Simulation summary

Compound, Symmetry, Method, Result
tetragonal Cs2K5O2Br3, No. 139, r²SCAN+rVV10, minimum potassium–oxygen bond distance d_min 2.59 Å; minimum cesium–oxygen bond distance d_min 2.72 Å; minimum potassium–bromine bond distance d_min 3.44 Å
La8Si5Sb, I-4, r2SCAN, bulk resistivity times mean free path along the axis where the product is largest 75.4 ×10⁻¹⁶ Ω m²